Simulation summary

cubic elemental silicon (Si) in Fd$\bar{3}$m, interstitial Au at the 90° Shockley partial, Burgers vector 1/6⟨112⟩, line along ⟨110⟩, glide plane (111), core structure: glide set, with the single-period reconstruction, one defect per 15.4 Å of line by r2SCAN -> distance from Au to its nearest atom (at the core, charge +1) 2.38 Å, Löwdin charge of Au (at the core, charge +1) 0.63 e, distance of its best site from the core's centre (charge +1) 3.3 Å, excess Voronoi volume of its best site in the clean core (charge +1) 0.1 %